Calculated properties

Compound & Space group & Theory & Polycrystalline shear modulus in the Voigt-Reuss-Hill approximation [GPa] & Young's modulus (Voigt–Reuss–Hill average) [GPa] & Single-crystal elastic constant C11 [GPa] & Single-crystal elastic constant C12 [GPa] & Single-crystal elastic constant C13 [GPa] & Single-crystal elastic constant C33 [GPa] \\
\hline
Hg3ZnSTe3 & R3m & GGA-PBEsol & 15.26 & 41.26 & 70.28 & 34.64 & 31.91 & 80.20 \\